DFT results

The (010) surface of ZnSnO3 (Pnc2) (11.7 Å film) was studied in DFT-r2SCAN, where its electron affinity equals 4.70 eV.
Within DFT (LDA), the (001) surface of ZrWSi (Pnma) (8.2 Å film) (remark: doubtful: it includes the strain energy of another functional's geometry) is found to have a surface energy of 2.79 J/m2.